CuO (space group P4_2/mmc), under uniaxial strain of -2.4% in the [100] direction / DFT (LDA) / wavenumber of the lowest-lying optical phonon at the Brillouin zone centre (negative if imaginary) 177.1 cm⁻¹
BeCd2ZnTe4 (space group R3m), +3% biaxial strain parallel to (0001), zero out-of-plane strain / DFT-r2SCAN / wavenumber of the lowest-lying optical phonon at the Brillouin zone centre (negative if imaginary) 28.36 cm⁻¹
AcAgOS (space group P4/nmm), in the AcAgOSe lattice / DFT-HSE06 / wavenumber of the lowest-lying optical phonon at the Brillouin zone centre (negative if imaginary) 26.20 cm⁻¹
ScZrCu2Ga2 (space group P-6m2) / DFT-PBEsol / formation energy per atom -0.51 eV atom⁻¹
SrPtSi3 (space group Fmm2) / HSEsol / theoretical electronic band gap 0.00 eV
Zr2NS (space group P6_3/mmc) / rSCAN / density of states N(E) averaged over approximately EF ± 0.2 eV 0.383 states/eV per atom
Zn3TaVO8 (space group Cmc21) / DFT-PBEsol (remark: doubtful) / electron band mass 4.38 m_0
RbNaMgO2 (space group C2/c) / r²SCAN+D3(BJ) / electron band mass 0.37 m_0
ordered Mg0.4Cd0.6Se0.4Te0.6 (space group Imm2), P = 4 GPa / SevenNet-l3i5 (machine-learned potential) / average volume per atom 30.0 Å³/atom
Be3ZnSeTe3 (space group R3m) / HSEsol / theoretical smallest direct gap 2.387 eV
ordered In0.5Al0.5S0.25Se0.75 (space group Cm) / PET-OMat-S+D3(BJ) (machine-learned potential) / Voigt–Reuss–Hill shear modulus 15.32 GPa / Young's modulus (Voigt–Reuss–Hill average) 38.71 GPa / maximum phonon frequency at Γ (simulation cell) 377.0 cm⁻¹ / Poisson's ratio νH in the Hill approximation 0.264
CdAg2SnTe4 (space group I-42m) / DFT-PBEsol / average volume per atom 32.8 Å³/atom